Within SevenNet-0 (machine-learned potential), PS3Y4 (Pm-3m) is found to have a mean atomic volume of 21.6 A^3/atom.
Within WC, a (110)-oriented anatase titanium(IV) oxide surface (I41/amd) (t_film = 5.4 Å) (remark: doubtful: it includes the strain energy of another functional's geometry) is found to have an E_surf of 1.00 J/m2. Experimentally, TiO2 (anatase, I41/amd) has a mean surface energy of 0.74 J/m² (anhydrous surface).
a (010)-oriented Ge2MoSi4W2 surface (Imm2) (t_film = 9.8 Å) was studied in DFT-r2SCAN (remark: doubtful: it includes the strain energy of another functional's geometry), where its E_surf equals 2.38 J/m2.
The (11-20) surface of CdZn3S4 (P3m1) (5.9 Å film) was studied in DFT-PBE, where its conduction band minimum below the vacuum level equals 3.80 eV.